First-principles data

1. Ca2 Na3 O6 Ta1 (space group Fddd, No. 70), (001) slab, film 4.9 angstroms in thickness: DFT-r2SCAN electron affinity χ 1.0 eV
2. Si2 Ta1 Ti2 (space group P4/mbm, No. 127), (100) slab, film 10.0 angstroms in thickness: DFT-PBEsol DOS near EF (about ±0.2 eV) 0.864 states/eV per atom
3. L21 MgNi2Sb, (110) slab, film 4.3 angstroms in thickness: DFT-PBEsol surface formation energy 0.9 J/m^2
4. Y3MnAl3Ge2 (space group P-62m): SOGGA (remark: not the ground state) DOS near EF (about ±0.4 eV) 0.526 states/eV per atom, spin polarization around the Fermi energy -43.23 %, largest atomic spin magnetic moment 2.136 Bohr magnetons
5. ordered In0.5Ga0.5P0.5As0.5 (space group Pmm2, No. 25), (010) slab, film 18.3 angstroms in thickness: DFT-HSE06 electron affinity χ 4.0 eV
6. Fe2 La1 N1 P1 (space group Cmcm, No. 63): DFT-r2SCAN DOS near EF (about ±0.4 eV) 0.762 states/eV per atom, Voigt–Reuss–Hill shear modulus 95.12 GPa, isotropic Young's modulus in the Voigt–Reuss–Hill (VRH) scheme 242.9 GPa, Poisson's ratio (Voigt–Reuss–Hill average) 0.277, speed of sound (longitudinal, polycrystalline) 6.485 km s⁻¹, aggregate shear-wave velocity VS 3.602 km s⁻¹
7. Al2 Nb1 Rh1 (space group P4/mmm, No. 123), (110) slab, film 4.1 angstroms in thickness: DFT (LDA) (remark: doubtful) workfunction 4.5 eV
8. Al4 Rh1 Si2 Sr1 (space group P4/mmm, No. 123), point defect Hg_Al, 1/16 substitution: PET-OMAD-S (machine-learned potential) substitution energy 0.9 eV
9. CrB-type tantalum monoboride, point defect Nb_Ta, doped with 12.5% niobium: r2SCAN+D3(BJ) DOS near EF (about ±0.4 eV) 0.199 states/eV per atom
10. Al1 Au2 Mn1 (space group P63/mmc, No. 194), point defect V_Al^{0}, vs. pure elements, 32 atoms/cell: DFT-PBEsol (remark: doubtful) formation energy 1.8 eV
11. Al2 Ga1 Sb3 (space group P2, No. 3), point defect Pb_Ga, 1/4 substitution: DFT-HSE06 (remark: doubtful: it includes the strain energy of another functional's geometry) substitution energy 1.4 eV
12. α-TiAu, (100) slab, film 5.0 angstroms in thickness: r2SCAN+SOC surface formation energy 2.1 J/m^2
13. Be1 S4 Te3 Zn6 (space group Cm, No. 8), point defect V_Te^{0} (next to 2 Be and 2 Zn), vs. pure elements, 28 atoms/cell: r2SCAN+D3(BJ) formation energy 3.5 eV
14. As3 Ca2 Mg1 Rh4 (space group P-4m2, No. 115), point defect Bi_As (4-fold site), 1/12 substitution: DFT-PBEsol DOS near EF (about ±0.4 eV) 0.463 states/eV per atom
15. mu-Ta6Co7, (10-11) slab, film 4.1 angstroms in thickness: DFT-HSE06 workfunction 3.8 eV
16. Al3 Cu1 Nd1 (space group I4mm, No. 107), (100) slab, film 6.3 angstroms in thickness: DFT-PBEsol surface formation energy 1.5 J/m^2